When near-interface regular Si–O bond, a-La₂O₃ on a-SiO₂ (2.7 Å into the amorphous SiO2 from interface 1, total charge 0, reaction: Si-O + a free H atom → Si• + H-O) is calculated with HSE (remark: one path at one site in one model; an end point may not be fully relaxed; may include a change elsewhere in the stack; the path dips below its end; not checked against measurements), the energy of the final state relative to the neutral site alone and a free H atom is 0.00 eV.

We ran HSE on an O vacancy near the interface of orthorhombic Hf0.5Zr0.5O2(100) on amorphous SiO2 (1.8 Å into the amorphous SiO2 from interface 1, total charge 0, reaction: Si-Si + a free H atom → Si• + H-Si, or a bridge of H) (remark: one path at one site in one model; an end point may not be fully relaxed; may include a change elsewhere in the stack; the path dips below its end; not checked against measurements) and found that its energy of the final state relative to the neutral site alone and a free H atom is -0.35 eV.

We ran HSE on an O vacancy near the interface of amorphous SiO2 on amorphous InGaZnO4 (model 2) (5.4 Å into the amorphous SiO2 from interface 1, total charge 0, reaction: Si-Si + a free H atom → Si• + H-Si, or a bridge of H) (remark: one path at one site in one model; not checked against measurements) and found that its energy of the final state relative to the neutral site alone and a free H atom is -0.86 eV.